Relaxed structures from a DFT study of the gas-phase reaction Ru(C6H6) + Si(OH)4 → RuH(OSi(OH)3)(C6H6); second reactant: a molecular model of a silanol, in a model with no Si-H, surface modeled: silica

They can include metastable forms and fragments. Learned potentials proposed many of the starting structures.

A free molecule (6 C, 10 H, 4 O, 1 Ru and 1 Si atoms, singlet), relaxed in ωB97X-D3(BJ):
22
pbc="F F F"
Ru 0.132 -0.221 -0.184
C -1.665 -0.893 -1.143
H -2.476 -1.443 -0.66
C -1.749 0.541 -1.245
H -2.615 1.067 -0.838
C -0.65 1.251 -1.723
H -0.636 2.341 -1.678
C 0.538 0.545 -2.126
H 1.437 1.104 -2.389
C 0.558 -0.872 -2.163
H 1.466 -1.392 -2.471
C -0.565 -1.61 -1.677
H -0.535 -2.698 -1.621
H 1.246 -1.235 0.342
O 1.167 1.238 0.882
Si 0.821 0.665 2.317
O 1.87 -0.345 3.07
H 2.416 -0.848 2.456
O -0.557 -0.285 1.895
H -0.568 -1.159 2.299
O 0.407 1.73 3.485
H -0.043 2.519 3.172
